{"compound": "TiSn8GeO20", "space_group": "Cmm2", "method": "HSE06", "calculated energy band gap [eV]": 3.05}
{"compound": "Sc6Fe2Hg", "space_group": "Immm", "system": "(110) surface", "method": "r²SCAN", "vacuum work function [eV]": 3.40}
{"compound": "LiSr3Cd", "space_group": "Cmcm", "method": "r²SCAN+rVV10", "shear modulus G [GPa]": 10, "Young's modulus (Y) [GPa]": 26}
{"compound": "NaB3H8", "space_group": "Pmn21", "method": "r²SCAN+rVV10", "enthalpy of formation [eV/atom]": -0.21}
{"compound": "YCoGa3Ge", "space_group": "I4mm", "method": "r²SCAN, from the optical spectrum", "free-carrier plasma energy [eV]": 3.44}
{"compound": "PbC4O4", "space_group": "I4/mcm", "method": "r²SCAN+rVV10", "K0 [GPa]": 69}
{"compound": "VOF", "space_group": "Pmn21", "method": "Boltzmann equation in the hybrid HSE06", "wave-like tunneling fraction of κL at 300 K from the Boltzmann transport equation with HSE06 [%]": 5.77, "HSE06-BTE average phonon linewidth normalized by frequency at 300 K [%]": 1.23}
{"compound": "stannite-type Cu2CdSiTe4", "method": "an optimally tuned hybrid (PBE-based, with a spin-orbit correction)", "calculated difference between the minimum direct gap and the fundamental gap with the optimally tuned hybrid functional [eV]": 0.00}
{"compound": "Hf3AlC", "space_group": "Cmcm", "method": "r²SCAN with the coupling to phonons", "electronic heat capacity coefficient γel (r2SCAN functional) [mJ/(mol K²)]": 7.73}
{"compound": "AgCuCdSiSe4", "space_group": "I-4", "method": "r²SCAN with the gap of HSE06, with independent particles", "maximum refractive index over all polarization directions at a wavelength of 1550 nm": 2.71}
{"compound": "Ba3ZnGa", "space_group": "Amm2", "method": "rev-vdW-DF2", "atomic volume [Å^3/atom]": 38.8}
{"compound": "zinc-blende CdSe", "system": "(100) surface plane", "method": "r²SCAN+rVV10", "surface energy γ [J/m^2]": 0.58}